Simulation summary

K4Ta3NbO12 (Im-3m), neutral V(O) defect (next to 1 Nb and 1 Ta), 40-site supercell, all Δμ = 0 relative to the elemental phases; r²SCAN+rVV10; formation energy: 6.34 eV
ZrPd5Zn4 (P4/mmm), (101) face, 11.8 Å thick film; r²SCAN; surface energy: 1.71 J/m2